Computed values

compound	space group	system	method	remark	²⁷Al isotropic hyperfine coupling constant [MHz]	axial part b of the aluminum-27 hyperfine interaction (A∥ = A_iso + 2b) [MHz]
α-alumina	-	Hf_Al–Zr_Al, charge -1, spin 1/2, about C1 symmetry, nucleus: Al with 6 O at 1.74 to 2.06 Å, 3.33 Å from the atom with the most spin, mean of 2 alike	hybrid DFT (HSE06)	the isotropic part lacks core polarization	18.8	1.09
wurtzite aluminum nitride	P6₃mc, #186	Mg_Al–Hᵢ, charge +1, spin 1/2, about Cs symmetry, nucleus: Al with 4 N at 1.89 Å, 2.9 Å from the atom with the most spin	r2SCAN on HSE06 geometries	rough, as it's sensitive to the k-mesh; the isotropic part lacks core polarization	4.67	0.36